binary-encounter-Bethe (BEB) theory on G0W0 levels//ωB97X-D3(BJ) gives gaseous ScBr (name: scandium monobromide) (remark: not checked against measurements; a ground state's spin is unsure) an electron-impact ionization rate coefficient (Maxwellian electrons, kT = 2 eV) of 1.5e-15 m³/s, an electron-impact ionization rate coefficient (Maxwellian electrons, kT = 3 eV) of 7.1e-15 m³/s, an electron-impact ionization rate coefficient (Maxwellian electrons, kT = 5 eV) of 2.9e-14 m³/s and an electron-impact ionization rate coefficient (Maxwellian electrons, kT = 10 eV) of 1e-13 m³/s.
binary-encounter-Bethe (BEB) theory on G0W0 levels//ωB97X-D3(BJ) predicts that gaseous ZnMe2 (name: dimethylzinc) (remark: not checked against measurements) has an electron-impact ionization rate coefficient (Maxwellian electrons, kT = 2 eV) of 2.4e-16 m³/s, an electron-impact ionization rate coefficient (Maxwellian electrons, kT = 3 eV) of 2e-15 m³/s, an electron-impact ionization rate coefficient (Maxwellian electrons, kT = 5 eV) of 1.3e-14 m³/s and an electron-impact ionization rate coefficient (Maxwellian electrons, kT = 10 eV) of 6.7e-14 m³/s.